Simulation summary

| Compound | System | Method | O–O bond length at the defect [angstrom] |
|---|---|---|---|
| cubic Y2O3 | complex formed by substitutional hafnium on the yttrium site and a native oxygen interstitial, charge state +1, C1 symmetry | HSE06 at r2SCAN's lattice | 1.448 |